r2SCAN+rVV10 run on zinc tantalate (1 0 0) (#44), 5.6 Å thin film finished: electron affinity = 2.9 eV
HSEsol run on Ni2Cu (C2/c), (001) surface, 8.1 Å film (remark: doubtful: the cells may be in different spin or electronic states, so their differences needn't come from the stated change) finished: work function = 4.4 eV
DFT-PBEsol run on K2AgVSe4 (1 0 0) (#70), 7.3 Å thin film finished: largest spin moment on one atom = 1.958 μB
HISS run on Fr3As (0001) (#194), 11.3 Å thin film (remark: doubtful: it includes the strain energy of another functional's geometry) finished: surface energy = 0.1 J/m²
DFT-PBEsol run on Ti2NbSi6 (#21), Nb(Si)⁰ (10-fold site), supercell size: 36 atoms, reference: pure elements finished: formation energy = 2.2 eV
hybrid DFT (HSE06) run on Nb5Al3 (I4/mcm) (remark: doubtful: it includes the strain energy of another functional's geometry) finished: formation energy = -0.3 eV per atom
TASK run on Cd2Zn2S3Se (P2), neutral Se vacancy, 32-atom cell finished: calculated widest gap near the Fermi level = 2.820 eV, calculated gap between filled and empty levels = 2.820 eV
hybrid DFT (HSE06) run on BaCaZn (1 1 0) (#129), 10.9 Å thin film (remark: doubtful: it includes the strain energy of another functional's geometry) finished: surface energy = 0.4 J/m²
DFT-PBEsol run on Cs2MgBrCl3 (#71) finished: mean electronic relative permittivity = 2.847, long-wavelength refractive index (mean over directions) = 1.687
SevenNet-0 (machine-learned potential) run on Ca4MgTe4S (Immm) finished: shear modulus (Hill average) = 20.84 GPa, Young's modulus (Hill average) = 53.50 GPa, highest zone-centre vibration of the computed cell = 257.8 cm⁻¹, Poisson's ratio (Hill average) = 0.284, longitudinal speed of sound in a polycrystal = 4.140 km/s, transverse speed of sound in a polycrystal = 2.276 km/s
HSEsol run on Ra2Sn (1 1 1) (#225), 4.9 Å thin film (remark: doubtful: it includes the strain energy of another functional's geometry) finished: surface energy = 0.3 J/m²
r2SCAN+rVV10 run on RuCo3 (#187), Vac(Ru)⁰, 36-site supercell (remark: doubtful) finished: net spin moment of the cell = 47.98 μB
hybrid DFT (HSE06) run on SrMg6Al2 (#123) finished: density of states within about 0.4 eV of the Fermi level = 0.381 states/eV per atom
PET-OMat-S (machine-learned potential) run on Y2AgSe (#63) (remark: without LO-TO splitting) finished: highest zone-center phonon = 195 cm⁻¹
PET-OMat-S (machine-learned potential) run on Pd4Au3Al (1 0 0) (#139), 8.2 Å thin film finished: surface energy = 1.2 J/m²
SevenNet-0 (machine-learned potential) run on Sc3MnAl3Si2 (10-10) (#189), 11.4 Å thin film (remark: not the ground state) finished: surface energy = 1.4 J/m²
r2SCAN+SOC run on ScIr2In (#225), Sn(In), 1 of 8 replaced finished: density of states within about 0.4 eV of the Fermi level = 0.430 states/eV per atom
DFT (LDA) run on Sc2Zr2SeS5 (#6) (remark: doubtful: it includes the strain energy of another functional's geometry) finished: formation energy = -1.9 eV per atom
AM05 run on Al4Zr2C5 (#166), N(C) (next to 5 Al), 1 of 15 replaced finished: density of states within about 0.4 eV of the Fermi level = 0.115 states/eV per atom
DFT-PBEsol run on FeRh2Co (1 0 0) (#119), 3.6 Å thin film finished: magnetic moment = 1.6 μB per atom
DFT (LDA) run on digallium pentatelluride (#87), Mn(Te) (4-fold site), 1 of 20 replaced (remark: doubtful: it includes the strain energy of another functional's geometry) finished: substitution energy = 1.0 eV
EV93 run on HfSn4SSe9 (#8), 2D form, 2-layer-thick film (remark: doubtful) finished: ionization energy = 5.5 eV
rev-vdW-DF2 run on LuClBr2 (#12) finished: volume = 32 Å³ per atom
r2SCAN+rVV10 run on RhNi2Te6 (10-10) (#162), 17.5 Å thin film finished: surface energy = 0.8 J/m²